DFT results

LDA (VWN) predicts that Rh_Pt in Zr₂SnPtS₈ in P-3m1 (1 in 4) has a calculated gap between the highest occupied and lowest unoccupied levels of 0.000 eV. GGA-PBEsol predicts that Pb_Si (next to 3 Ge and 1 Sn) in Sn₅Ge₄Si₃ in P3m1 (1 in 9) has a calculated gap between the highest occupied and lowest unoccupied levels of 0.000 eV. DD-r2SCANH predicts that Si_S (site 2 of 3) in silver thiophosphate (Ag₃PS₄) in Pmn2₁ (1 in 16) has a calculated gap between the highest occupied and lowest unoccupied levels of 0.900 eV. HSE predicts that Cu₂CdGeSe₂Te₂ in C2 has a calculated gap between the highest occupied and lowest unoccupied levels of 0.766 eV. HISS gives a neutral F interstitial in CsSnGaF6 in P1 (27-atom cell) a calculated gap between the highest occupied and lowest unoccupied levels of 2.215 eV and a total magnetic moment per cell of 1 μ_B. GGA-PBEsol gives Cu_Pd in a sheet of PdSnSe₄ (1 in 6) (remark: doubtful: the moment doesn't fit the electron count, so bands are partly filled on this k-mesh) a calculated gap between the highest occupied and lowest unoccupied levels of 0.017 eV. GGA-PBEsol gives a neutral As vacancy (site 4 of 5) in In7GaAs7Sb in Cm (32-atom cell) a calculated gap between the highest occupied and lowest unoccupied levels of 0.000 eV. LDA gives Sb substituting for Mg in MgB4 in Pnma (12.5% Sb) a calculated gap between the highest occupied and lowest unoccupied levels of 0.000 eV.